When the splitting of adsorbed CH2N into adsorbed HCN and one hydrogen adatom on the silicon-terminated (10-11) plane of hexagonal MoSi2 is calculated with harmonic transition-state theory on r2SCAN+rVV10//rev-vdW-DF2 (remark: the same calculation in rev-vdW-DF2 missed its lab check on barriers), the log10 of the forward rate constant in s⁻¹ (200 °C) is 5.7, the log10 of the forward rate constant in s⁻¹ (300 °C) is 7.0, the log10 of the forward rate constant in s⁻¹ (400 °C) is 7.9 and the log10 of the backward rate constant in s⁻¹ (300 °C, per site at unit coverages) is 3.9.
We ran DFT (r2SCAN) on an O atom (of a hydroxyl; neighbours Zn at 2.02 Å (which has 4 O), Zn at 2.05 Å (5 O); H at 0.971 Å; 0.97 Å from the defect) at an O vacancy holding two H (charge +2; as one H on metal and a hydroxyl; the missing O was bonded to 1 Ga and 3 Zn; nearest metals Ga at 1.9 Å, Zn at 1.9 Å, Zn at 2.1 Å, Zn at 2.8 Å and Zn at 3.3 Å) in amorphous Ga-Zn oxide (Ga:Zn = 1:2) (remark: not checked against measurements; a learned potential made the glass; without the cell's charged background, about 0.2 eV higher per unit of positive charge; with the core hole its sign may differ) and found that its initial-state O 1s binding-energy shift (relative to its element's mean in the defect-free film) is 0.28 eV and its initial-state O 1s binding-energy shift (relative to the same atom without the defect) is 0.63 eV.